GGA-PBEsol predicts that As₃SbSe₃Te₃ (No. 8) has a formation enthalpy of -0.08 eV per atom.

GGA-PBE gives Mg₄SSeTe₂ (No. 156) a formation enthalpy of -1.06 eV per atom.

GGA-PBEsol gives SnTi₂CaO₆ (No. 123) a formation enthalpy of -2.73 eV per atom.

SCAN predicts that SnSb₂S₂Te₂ (No. 119) (remark: doubtful: it includes the strain energy of another functional's geometry) has a formation enthalpy of -0.04 eV per atom.

PET-OMAD-S (machine-learned potential) predicts that C₂Si (No. 44) has a formation enthalpy of 0.17 eV per atom.

LAK predicts that Heusler MnRh2Ge (Fm-3m) (remark: doubtful: it includes the strain energy of another functional's geometry) has a formation enthalpy of -0.62 eV per atom.

MACE-MPA-0+D3(BJ) (machine-learned potential) predicts that NbTaNa₂O₆ (No. 6) (remark: doubtful) has a formation enthalpy of -2.72 eV per atom.

PW91 gives Nb₂Ta₃HfN₆ (No. 156) (remark: doubtful: it includes the strain energy of another functional's geometry) a formation enthalpy of -1.08 eV per atom.

MS2 predicts that WCS (No. 12) (remark: doubtful: it includes the strain energy of another functional's geometry) has a formation enthalpy of 0.35 eV per atom.

PET-MAD-S 1.6 (machine-learned potential) predicts that PbSc₃C (No. 221) has a formation enthalpy of -0.84 eV per atom.

WC predicts that Ge₄S₃Se (No. 166) (remark: doubtful: it includes the strain energy of another functional's geometry) has a formation enthalpy of -0.27 eV per atom.

PBE+D3 gives AlGa₄N₅ (No. 160) (remark: doubtful: it includes the strain energy of another functional's geometry) a formation enthalpy of -0.75 eV per atom.

rev-vdW-DF2 gives Ge₂Ga₂O₅ (No. 164) a formation enthalpy of -1.34 eV per atom.

SevenNet-0 (machine-learned potential) predicts that MoRb₂PAs (No. 71) has a formation enthalpy of -0.05 eV per atom.

LDA gives Mg₅PbS₃Se₃ (No. 8) (remark: doubtful: it includes the strain energy of another functional's geometry) a formation enthalpy of -1.17 eV per atom.

r²SCAN predicts that Sc2Ge2Se5 (P-3m1) (remark: doubtful: it includes the strain energy of another functional's geometry) has a formation enthalpy of -1.11 eV per atom.